When TiSiC2 (space group P-4m2) (+2.4% uniaxial strain along [100]) is calculated with SCAN, the atomic volume is 12 Å³ per atom.
When V$_{3}$Rh$_{2}$Pt (space group P4/mmm) is calculated with SevenNet-0 (machine-learned potential), the atomic volume is 14 Å³ per atom.